Calculated properties

DFT-PBEsol gives a germanium atom occupying an oxygen lattice site (Ge_O) in ilmenite-type cadmium metastannate (sublattice concentration 1/24) a substitution energy of 5.8 eV.
DFT (r2SCAN) predicts that Cd6S2Se3Te(10-10) [P31m] (19.3 Å thin film) has a surface energy of 0.4 J/m2.
hybrid DFT (HSE06) predicts that a two-dimensional structure of I2Mg2Se has an ionization energy of 6.8 eV.
DFT (LDA) gives niobium tungsten sulfide (NbWS4) [P2/m] a density of states within about 0.4 eV of the Fermi level of 0.458 states/eV per atom.
r2SCAN+SOC gives a neutral Ta-on-Mo antisite (site 2 of 3) in TaNb2Mo3 [Pmma] (24-atom cell) a density of states within about 0.4 eV of the Fermi level of 0.771 states/eV per atom.
r2SCAN-L predicts that Y2ScZn [P4mm] has a density of states within about 0.2 eV of the Fermi level of 1.217 states/eV per atom and a mean Fermi velocity of 2.005 10⁵ m/s.
optPBE-vdW gives a platinum atom occupying a copper lattice site (Pt_Cu) in intermetallic Ti5Cu [Cmmm] (sublattice concentration 1/6) a density of states within about 0.4 eV of the Fermi level of 1.513 states/eV per atom.
DFT (LDA) predicts that intermetallic Mg2TiAu3(101) [P4/mmm] (6.0 Å thin film) (remark: doubtful: it includes the strain energy of another functional's geometry) has a surface energy of 1.8 J/m2.
hybrid DFT (HSE06) predicts that the (010) surface of imiterite (Ag2HgS2) [P21/c] (7.9 Å film) has a calculated smallest direct gap of 1.662 eV.
DFT-PBEsol predicts that a neutral titanium interstitial (Ti_i) in intermetallic Ti6FeIn2 [P-62m] (pure-element reservoirs, 27-atom supercell) has a defect formation energy of 2.2 eV.
DFT (r2SCAN) gives the (001) surface plane of scandium ruthenium germanide (Sc6Ru5Ge) [Immm] (13.5 Å thin film) (remark: doubtful) a density of states within about 0.2 eV of the Fermi level of 0.629 states/eV per atom.
DFT-PBEsol predicts that intermetallic Y6Rh5Pd(010) [Cmmm] (7.2 Å thin film) has a surface energy of 1.4 J/m2.